Simulation summary

DFT-r2SCAN gives a lutetium dopant on a calcium site in calcium tin oxide (CaSnO3) (R-3, No. 148) (1 in 8) a unit-cell edge length a of 5.537 angstrom, a c lattice constant of 15.17 angstrom, a mean distance between the dopant and its 6 nearest neighbours of 2.267 angstrom and a relative change in volume per atom of 0.402 %. DFT-r2SCAN gives Cl2H12Sr7 (P-6, No. 174) a unit-cell edge length a of 9.967 angstrom and a c lattice constant of 3.934 angstrom. DFT-r2SCAN gives Mg6Rh2Pt (P-3m1) a unit-cell edge length a of 4.512 angstrom and a c lattice constant of 8.504 angstrom. DFT-r2SCAN gives P substituting for Se in Ag5Se (P-62m) (1 in 6) a unit-cell edge length a of 5.106 angstrom, a c lattice constant of 4.750 angstrom, a mean distance between the dopant and its 12 nearest neighbours of 2.897 angstrom and a relative change in volume per atom of -1.081 %.